DFT results

When NbScO4 (Cmmm, orthorhombic) (strained +2.25% in shear between [001] and [100]) is calculated with PBE, the mean distance to the nearest neighbour is 2.006 Å, the shortest distance from Sc to its first shell of neighbours is 2.074 Å and the longest distance from Sc to its first shell of neighbours is 2.170 Å. We ran WC on Ni2CuO3 (P-3m1, trigonal) and found that its net magnetic moment is 0.48 μB per atom. When ordered W0.5Mo0.5O3 (Pmm2, orthorhombic) (under an applied pressure of 20 GPa) is calculated with PBEsol, the calculated smallest direct gap is 0.418 eV. We ran LDA (VWN) on NbWS3Se (P3m1) (+2% biaxial strain in the (0001) plane) and found that its density of states within about 0.2 eV of the Fermi level is 0.468 states/eV per atom. When ordered Hf0.75Zr0.25O2 (Pmm2, orthorhombic) (+1.6% (100) biaxial strain, out-of-plane dimension fixed) is calculated with PBEsol, the calculated band gap is 4.34 eV. We ran PBE on Ge2COS (Cc, monoclinic) and found that its volume is 18.2 Å³ per atom. We ran PBEsol on VHfSe4 (Pc, monoclinic) and found that its mean distance from the Hf site to its 7 nearest neighbours is 2.686 Å. We ran PBEsol on Co2Hf (Fd-3m, cubic) (lattice parameters set to TiCo2 values) and found that its net magnetic moment is 0.00 μB per atom. We ran r2SCAN on a two-dimensional structure of ReWSe4 (lattice parameters set to WReS4 values) and found that its mean distance to the nearest neighbour is 2.504 Å, its height between the outermost atoms is 3.612 Å and its mean distance from the Se site to its 3 nearest neighbours is 2.527 Å. When Cr2CuK3O8 (P-3m1, trigonal) is calculated with PBEsol, the volume is 14.3 Å³ per atom. We ran SevenNet-l3i5 (machine-learned potential) on VNbHf2N4 (C2/m, monoclinic) and found that its lowest optical phonon at the zone centre (negative if imaginary) is 52.88 cm⁻¹. When ScB4N5 (R3m, rhombohedral) is calculated with r2SCAN, the hole mass (harmonic mean over directions) is 0.718 m_e.